Calculated properties

crystal; symmetry; system; functional; remark; surface formation energy [J/m^2]; measured
Hf4Rh3Zn; I4/mmm; (100) surface, 11.6 Å film; DFT (r2SCAN); doubtful: the cells may differ in a second way, such as a distortion that only some of them made, so their differences needn't come from the stated change; 1.63; -
(110)-oriented Mg2AuAg surface; Fm-3m; 13.8 Å film; r2SCAN+SOC; doubtful: it includes the strain energy of another functional's geometry; 0.97; -
V2W; P63/mmc; (10-10) surface, 12.7 Å film; HSE12; doubtful: it includes the strain energy of another functional's geometry; 3.50; -
(100)-oriented niobyl arsenate surface; P4/n; 16.5 Å film; optB86b-vdW; doubtful: it includes the strain energy of another functional's geometry; 1.22; -
(001)-oriented SrCaInN surface; Cmcm; 4.9 Å film; hybrid DFT (HSE06); doubtful: it includes the strain energy of another functional's geometry; 0.57; -
(100)-oriented Cs2PbCl2Br2 surface; I4/mmm; 14.0 Å film; vdW-DF3-opt1; doubtful: it includes the strain energy of another functional's geometry; 0.18; -
(10-10)-oriented Ta5Mo surface; P-3m1; 8.0 Å film; DFT (LDA); doubtful: it includes the strain energy of another functional's geometry; 3.39; -
ZrTa2WC4; I-4m2; (100) surface, 8.9 Å film; r2SCAN+SOC; doubtful: it includes the strain energy of another functional's geometry; 1.47; -
(111)-oriented Cs2NpBr6 surface; Fm-3m; 19.0 Å film; PBEsol+U+D3(BJ); doubtful: it includes the strain energy of another functional's geometry; 0.10; -
Sc2RuAl3; P63/mmc; (10-10) surface, 4.6 Å film; hybrid DFT (HSE06); doubtful: it includes the strain energy of another functional's geometry; 1.52; -
ScIrAl2; Cmcm; (001) surface, 10.5 Å film; DFT (r2SCAN); -; 1.69; -
CsLiPbSe2; C2/m; (010) surface, 9.0 Å film; PET-OMAD-S+D3(BJ) (machine-learned potential); -; 0.40; -
(101)-oriented Zr5AlPb2 surface; I4/mcm; 7.4 Å film; DFT-PBEsol; -; 1.70; -
(100)-oriented Co4PtNi8 surface; C2/m; 7.8 Å film; PET-OMat-S (machine-learned potential); -; 2.44; -
(100)-oriented LaCoSb2 surface; P4/nmm; 4.3 Å film; DFT (r2SCAN); -; 0.79; -
(10-10)-oriented GdNiAl surface; P-62m; 5.9 Å film; DFT-PBEsol; -; 1.54; -
(111)-oriented elemental iron surface; Fm-3m; 5.9 Å film; PET-OMat-S (machine-learned potential); -; 2.53; Fe (phase not stated): mean surface energy = 2.1 J/m² (generally measured just below melting point)
(100)-oriented AgCu2Al4 surface; I4mm; 4.1 Å film; hybrid DFT (HSE06); doubtful: it includes the strain energy of another functional's geometry; 1.09; -
(010)-oriented Ti2NbMo3 surface; Amm2; 6.5 Å film; HISS; doubtful: it includes the strain energy of another functional's geometry; 2.89; -
TiTaWAl; P4mm; (110) surface, 11.5 Å film; DFT (LDA); doubtful: it includes the strain energy of another functional's geometry; 2.56; -
(010)-oriented LuO2 surface; C2/m; 3.6 Å film; MACE-MPA-0 (machine-learned potential); -; 1.29; -
(100)-oriented cesium calcium tribromide surface; Cmcm; 8.6 Å film; DFT-PBEsol; -; 0.30; -
(110)-oriented TaSe4 surface; P4/mcc; 8.3 Å film; MACE-MPA-0 (machine-learned potential); -; 0.03; -
(10-10)-oriented TaW6 surface; R-3; 3.4 Å film; DFT-PBEsol; -; 3.68; -